Formula & Space group & System & Theory & Result & measured \\
\hline
Sc$_{8}$HTe$_{12}$ & Amm2 & spin-unpolarized & r2SCAN+rVV10 & ΔE$_{f}$ -1.29 eV atom⁻¹ & - \\
TiAuCu$_{3}$S$_{4}$ & P$\bar{4}$3m & - & HSE06 & net magnetic moment μ 0.00 μB per atom & - \\
PdNiFe$_{2}$ & Pmma & - & r2SCAN & cell volume per atom 12.6 A^3/atom & - \\
CoNdNaSi & P4/nmm & - & r2SCAN+rVV10 & calculated density 4.35 g cm⁻³; energy relative to the most stable decomposition products 34 meV/atom; total DOS at the Fermi energy 0.33 per eV per atom & - \\
Co2Zn & P21/m & - & r2SCAN & net magnetic moment μ 1.13 μB per atom & - \\
CrZr30TiO15N33 & P1 & - & r2SCAN & calculated band-gap energy 0.83 eV & - \\
Fe4RhPt4B & P1 & - & r2SCAN & maximum atomic magnetic moment μ$_{max}$ 3.30 Bohr magnetons; μ_0M_s 1.19 T; abs((N_↑ − N_↓)/(N_↑ + N_↓)) at E$_{F}$ 36 %; E(lowest non-FM order) − E(FM) 35 meV per magnetic atom & - \\
TcSn$_{4}$Ti$_{14}$PbO$_{40}$ & P$\bar{1}$ & - & r2SCAN & calculated density 5.26 g cm⁻³; energy relative to the most stable decomposition products 57 meV/atom; cohesive energy 6.15 eV atom⁻¹ & - \\
In$_{2}$Th$_{2}$Na$_{2}$N & P$\bar{3}$m1 & (0001) surface plane & r2SCAN+rVV10 & specific surface energy 0.32 J/m² & - \\
Ag45Bi30As2 & P-1 & - & r2SCAN+rVV10 & calculated density 10.12 g cm⁻³; energy relative to the most stable decomposition products 36 meV/atom; cohesive energy 2.89 eV atom⁻¹; total DOS at the Fermi energy 0.23 per eV per atom & - \\
Ga$_{3}$Li$_{3}$N$_{4}$ & I$\bar{4}$2m & (213) surface plane & r2SCAN & specific surface energy 1.07 J/m² & - \\
MnCaC & P4/mmm & - & r2SCAN & maximum atomic magnetic moment μ$_{max}$ 3.02 Bohr magnetons; μ_0M_s 0.00 T; abs((N_↑ − N_↓)/(N_↑ + N_↓)) at E$_{F}$ 0.00 %; E(lowest non-FM order) − E(FM) -160 meV per magnetic atom & - \\
SbAsSeS$_{2}$ & P2$_{1}$ & - & DD-r2SCANH with spin-orbit coupling & minimum direct energy gap less the fundamental gap with the dielectric-dependent hybrid DD-r²SCANH 0.14 eV & - \\
Ba5Ge3O & P4/ncc & (101) surface & r2SCAN+rVV10 & specific surface energy 0.58 J/m² & - \\
B1 calcium telluride & - & - & r2SCAN & calculated density 4.29 g cm⁻³; cohesive energy 4.10 eV atom⁻¹ & density 4.33 g/cm³ (B1), cohesive energy 662 kJ/mol (heats of formation) \\
CsSnTe2 & C2/m & - & r2SCAN+rVV10 & cell volume per atom 42.8 A^3/atom & - \\
Ti$_{4}$HfN$_{4}$ & C2/c & - & r2SCAN & calculated density 7.11 g cm⁻³; energy relative to the most stable decomposition products 37 meV/atom; cohesive energy 6.69 eV atom⁻¹; total DOS at the Fermi energy 0.33 per eV per atom & - \\
Pd$_{6}$SrNaSi & F$\bar{4}$3m & - & r2SCAN & calculated density 8.15 g cm⁻³; energy relative to the most stable decomposition products 42 meV/atom; cohesive energy 4.09 eV atom⁻¹; total DOS at the Fermi energy 0.22 per eV per atom & - \\
HfGdLa$_{2}$O$_{5}$N & Cmc2$_{1}$ & - & r2SCAN & cell volume per atom 15.9 A^3/atom & - \\
Bi$_{4}$Pb$_{3}$Pt$_{3}$ & P4/m & (112) surface plane & r2SCAN & specific surface energy 0.46 J/m² & - \\
Pd2CuAl & I4/mmm & (112) surface & the study of adsorption in BEEF-vdW (on RPBE's structures) & BEEF-vdW ensemble uncertainty in the H adsorption energy 0.11 eV & - \\
GaMgBaLiSiN$_{4}$ & I$\bar{4}$ & - & an estimate of Ce³⁺'s light (r2SCAN+U ΔSCF and a learned potential's force constants, scaled to measurement) & predicted energy of the 5d–4f luminescence of Ce³⁺ 1.68 eV & - \\
Pu2C3-type yttrium sesquicarbide & - & - & r2SCAN+rVV10 & calculated density 5.11 g cm⁻³; energy relative to the most stable decomposition products 60 meV/atom; cohesive energy 6.79 eV atom⁻¹; total DOS at the Fermi energy 0.25 per eV per atom & density 5.09 g/cm³ (Pu2C3 type, X-ray density; prepared at 70 kbar, 1300 C, X-ray diffraction) \\
SrCaZr2O6 & R-3 & - & HSE06 & calculated minimum vertical gap between the valence and conduction bands 6.49 eV & - \\
Zr$_{2}$Ac$_{2}$O$_{7}$ & P2$_{1}$ & - & HSE06 & net magnetic moment μ 0.00 μB per atom & - \\
Th$_{2}$O$_{3}$Te & P4/nmm & - & r2SCAN+rVV10 & elastic shear modulus 51 GPa; E-modulus 123 GPa & - \\
W$_{9}$Si$_{18}$N$_{36}$F & P$\bar{6}$m2 & - & r2SCAN & cell volume per atom 10.8 A^3/atom & - \\
chalcopyrite cadmium germanium arsenide & - & - & r2SCAN+rVV10 & calculated density 5.58 g cm⁻³; energy relative to the most stable decomposition products -15 meV/atom; cohesive energy 3.01 eV atom⁻¹ & density 5.6 g/cm³ (crystalline state) \\
WSc$_{2}$O$_{6}$ & C2/c & - & r2SCAN & net magnetic moment μ 0.00 μB per atom & - \\
CoNi2Sn2S2 & C2/m & - & r2SCAN & incompressibility 87 GPa & - \\
Cr$_{2}$Al$_{2}$Se$_{5}$ & P6$_{3}$/mmc & - & r2SCAN+rVV10 & ΔE$_{f}$ -0.83 eV atom⁻¹ & - \\
HfCdCu$_{2}$S$_{4}$ & I$\bar{4}$ & - & r2SCAN & cell volume per atom 21.1 A^3/atom & - \\